## Ge4Si5C3 [P3m1, No. 156], neutral vacant Si site (site 4 of 5), 48-atom supercell
HSE06 results
density of states N(E) averaged over approximately E_F ± 0.4 eV: 0.098 states/eV per atom

## Zr2AgZn6 [P6/mmm, No. 191], (11-20) slab, 7.6-Å-thick slab
PBEsol results
surface energy per unit area: 1.59 J/m^2

## CaCo2B2N [I4/mmm, No. 139]
PET-OMat-S (machine-learned potential) results
Voigt–Reuss–Hill shear modulus: 82.77 GPa
polycrystalline Young's modulus (Hill): 214.8 GPa
second-order elastic constant C11: 243.7 GPa
second-order elastic constant C12: 145.1 GPa
second-order elastic constant C13: 122.6 GPa
second-order elastic constant C33: 331.0 GPa

## Au6Ag5Ge [C2/m, No. 12], (010) slab, 8.6-Å-thick slab
PBEsol results
surface energy per unit area: 1.14 J/m^2

## Hf4SSe7 [Pm, No. 6], Ta on the Hf site (site 3 of 4), on 1 of 8 sublattice sites
LDA results
remark: doubtful: the moment doesn't fit the electron count, so bands are partly filled on this k-mesh
total spin moment per cell: 0.553 Bohr magnetons
largest on-site spin moment: 0.210 Bohr magnetons

## CsGaBr4 [Pnma], (100) surface, 18.2 Å film
HSE12 results
calculated minimum direct band gap: 5.109 eV

## Mo2C [Pnnm, No. 58]
r2SCAN results
cell length a: 4.695 Å
length of lattice vector b: 5.248 Å
c: 3.018 Å

## Sr2Ag4SbAs3 [P-4m2, No. 115], neutral vacant Sr site, 30-atom supercell
WC results
density of states N(E) averaged over approximately E_F ± 0.4 eV: 0.328 states/eV per atom

## Mg2PdGa8 [P4/mmm], neutral Ga vacancy (site 1 of 3), 33-atom cell, from the pure elements
PBEsol results
remark: doubtful: a reported test of magnetic order or of stability may not show what is said of it
defect formation energy: 0.06 eV

## Mo5Se8Te2 [Cm, No. 8], isolated sheet, number of layers: 2
HSE06 results
electron affinity: 3.69 eV

## Ru5Ni [R32], (10-10) surface, 6.6 Å film
BEEF-vdW results
remark: doubtful: it includes the strain energy of another functional's geometry
surface energy per unit area: 3.09 J/m^2

## gahnite (ZnAl2O4), Pb on the Zn site, on 1 of 4 sublattice sites
SevenNet-l3i5 (machine-learned potential) results
substitution energy E_sub: 3.56 eV

## Ti8SnGeN4O2 [Imm2, No. 44]
HSE06 results
calculated E_g: 0.00 eV

## LaY2In9 [P4/mmm, No. 123]
HSE06 results
density of states N(E) averaged over approximately E_F ± 0.4 eV: 0.376 states/eV per atom

## MgHfN2 [R-3m, No. 166], (10-10) slab, 3.7-Å-thick slab
HSE06 results
remark: doubtful: it includes the strain energy of another functional's geometry
surface energy per unit area: 2.18 J/m^2

## MnPt5 [C2/m, No. 12], neutral Mn-on-Pt antisite defect (site 3 of 3), 36-atom supercell
r2SCAN results
density of states N(E) averaged over approximately E_F ± 0.4 eV: 0.905 states/eV per atom
spin polarization ratio near the Fermi energy: 2.26 %
total spin moment per cell: 4.607 Bohr magnetons
largest on-site spin moment: 4.180 Bohr magnetons

## IrNiCuAl2Ga [I4mm, No. 107]
SevenNet-0 (machine-learned potential) results
remark: doubtful: it relaxed to a cell whose proportions differ from the given one's by over 8%
ω_max(Γ) of the simulation cell: 322.5 cm-1
E_mix (ref. IrNiCuAl3 and IrNiCuGa3, both P4mm): 19.96 meV per atom

## Ta3B2, (101) film, about 9 Å thick, with Hf for the outermost Ta
r2SCAN results
vacuum work function: 3.56 eV

## 1T-TiSe2
HSE06 results
density of states N(E) averaged over approximately E_F ± 0.4 eV: 0.162 states/eV per atom

## BaCu2O2 [I41/amd, No. 141]
WC results
remark: doubtful: it includes the strain energy of another functional's geometry
formation energy per atom: -1.34 eV atom⁻¹

## Mo2RuAl5 [P4/mmm, No. 123], Fe on the Ru site, on 1 of 4 sublattice sites
v2-sregTM results
remark: doubtful
total spin moment per cell: 1.232 Bohr magnetons

## RuCu3S4 [I-42m], neutral S-on-Ru antisite, 32-atom cell, from the pure elements
OFR2 results
remark: doubtful: it includes the strain energy of another functional's geometry
defect formation energy: 1.95 eV

## Ba3LaFe2O9 [P-3m1, No. 164], neutral vacant Ba site (12-fold site), 30-atom supercell
r2SCAN+rVV10 results
density of states N(E) averaged over approximately E_F ± 0.4 eV: 0.179 states/eV per atom
spin polarization ratio near the Fermi energy: -0.80 %
total spin moment per cell: 12.73 Bohr magnetons
largest on-site spin moment: 2.645 Bohr magnetons

## Mg3In2Ga [Cmmm]
SevenNet-l3i5 (machine-learned potential) results
Voigt–Reuss–Hill shear modulus: 4.08 GPa
polycrystalline Young's modulus (Hill): 11.85 GPa
Poisson's ratio from the Hill-averaged bulk and shear moduli: 0.452
polycrystalline P-wave velocity: 3.180 km s⁻¹
transverse sound velocity v_t of the polycrystalline aggregate: 0.938 km s⁻¹
Θ_D (elastic): 113.2 K